Computed values

r2SCAN+rVV10 predicts that ZrO2 (polar orthorhombic Pca2₁) doped with Ba on 3.12% of the cation sublattice and charge-balanced by vacancies on 1.56% of O sites (epitaxially strained to the (001) plane of the polar phase at +3% biaxial strain, in its own lowest-energy orientation, single Zr31BaO63 SQS) has an ECN of Ba of 6.8, an average bond length lav of Ba of 2.621 Å, an ECN of Zr of 6.3, an average bond length lav of Zr of 2.149 Å, an ECN of O of 3.2 and an average bond length lav of O of 2.150 Å.